Computed values

At the DFT (LDA) level, tetragonal Fe₃CoMn₂ (P4/mmm, no. 123) (at a pressure of 10 GPa) (remark: doubtful) shows a volume of 9.5 Å³ per atom.
According to PET-OMat-S (machine-learned potential), rhombohedral CdCN₂ (R3̄m, no. 166) (remark: without LO-TO splitting) has a highest zone-center phonon frequency of 2027 cm⁻¹.
According to evGW0@r2SCAN, Ag2ZnSnTe4 (I-4) (+2.25% biaxial strain in the (001) plane, other dimensions held) has a computed band gap of 0.73 eV.
At the DFT-r2SCAN level, orthorhombic InAuSb₂ (Cmmm, no. 65) shows a density of states within about 0.2 eV of the Fermi level of 0.517 states/eV per atom, a Drude plasma energy (mean over directions) of 6.795 eV and a resistivity times mean free path, ρλ (mean over directions) of 10.66 10⁻¹⁶ Ω m².
According to optB88-vdW, perovskite Ti₃AlC (remark: doubtful: it includes the strain energy of another functional's geometry) has a formation energy of -0.66 eV per atom.
At the DFT-PBEsol level, tetragonal LiLa₂CuO₂S₂ (P4̄m2, no. 115) ((100) in-plane biaxial strain of +1.6%, no out-of-plane cell relaxation) shows a static dielectric constant of 21.8.
According to OFR2, monoclinic Ta₂WGeSi₅ (C2, no. 5) has a density of states within about 0.2 eV of the Fermi level of 0.237 states/eV per atom.
According to DFT-PBEsol, RbLiZnS2 (C2/c) (+1.5% biaxial strain in the (100) plane) (remark: without LO-TO splitting) has a highest zone-center phonon frequency of 369 cm⁻¹.
At the DFT-r2SCAN level, hexagonal VMo₃N₄ (P6̄m2, no. 187) shows a formation energy of -0.71 eV per atom.
According to DFT-PBEsol, monoclinic ordered Mg₀.₇₅Zn₀.₂₅S₀.₅Se₀.₂₅Te₀.₂₅ (Pm, no. 6) has a formation energy of -1.08 eV per atom.
At the DFT-HSE06 level, orthorhombic As₂SiO₅ (Cmc2₁, no. 36) (remark: doubtful: this method may have relaxed the cell to another structure than the given one) shows a computed band gap of 4.84 eV.
According to DFT-PBEsol, rhombohedral ordered Mg₀.₈Zn₀.₂O (R3m, no. 160) (remark: without LO-TO splitting) has a highest zone-center phonon frequency of 655 cm⁻¹.
According to r2SCAN+rVV10, InGeAsS (P3m1) has a hole mass (harmonic mean over directions) of 0.307 m_e.
According to optB86b-vdW, orthorhombic ordered Ta₃Te₁.₅S₀.₅ (Amm2, no. 38) (uniaxial [010] strain of -2%) has a density of states within about 0.2 eV of the Fermi level of 0.604 states/eV per atom.
According to DFT-r2SCAN, hexagonal Zr₂N₂Se (P6₃/mmc, no. 194) (+0.5% (0001) biaxial strain) (remark: without LO-TO splitting) has a highest zone-center phonon frequency of 651 cm⁻¹.
According to CHGNet 0.3.0 (machine-learned potential), tetragonal Mg₂ScSn (P4/mmm, no. 123) has a volume of 22.3 Å³ per atom.
At the DFT-PBEsol level, chalcopyrite Ga₀.₅Al₀.₅As (I4̄2d, no. 122) shows a volume of 22.8 Å³ per atom.
At the DFT-HSE06 level, triclinic CuAgHgSiSeTe₃ (P1, no. 1) shows a volume of 28.4 Å³ per atom.
At the DFT-PBEsol level, hexagonal TaZrVN₃ (P6̄, no. 174) shows a resistivity at 300 K of 43.6 μΩ cm.
At the OFR2 level, monoclinic Mg₂Au₂Al (C2/m, no. 12) shows a density of states within about 0.4 eV of the Fermi level of 0.289 states/eV per atom.
According to MACE-MPA-0 (machine-learned potential), Cs2Sn2O3 (R-3m) has an elastic constant C44 of 7.08 GPa, a Poisson's ratio (Hill average) of 0.186, a longitudinal speed of sound in a polycrystal of 2.822 km/s, a transverse speed of sound in a polycrystal of 1.752 km/s and an elastic Debye temperature of 187.0 K.
At the DFT-PBEsol level, tetragonal Y₂Zr₂Ag (I4/mmm, no. 139) shows a volume of 23.9 Å³ per atom.
According to DD-r2SCANH, monoclinic MgZn₅S₄Te₂ (Cm, no. 8) has a computed smallest direct gap of 2.501 eV.
According to DFT-HSE06, tetragonal Hf₂ZrLiN (P4/mmm, no. 123) has a volume of 17.4 Å³ per atom.